First-principles data

amorphous Si36O75H6 cell representing SiO2 with one OH per six silicon atoms, one He atom, solute at rest in its lowest-energy site in one amorphous cell, centred 3.04 Å from the nearest atom of the solute-free host, minimum solute–host separation r(He–O) = 3.05 Å by r²SCAN+rVV10 (remark: the glass is a bond-switching model) → q_Bader(He) -0.01 e, max. glass-atom displacement 0.01 Å, host strain energy 0.00 eV
gas-phase dissociative electron attachment e⁻ + Zr(NH2)2(NMe2)2 → Zr(NH2)2(NMe2) + NMe2⁻ by ωB97M-V//ωB97X-D3(BJ) (remark: not checked against measurements) → thermochemical reaction threshold ΔE(0 K) 3.26 eV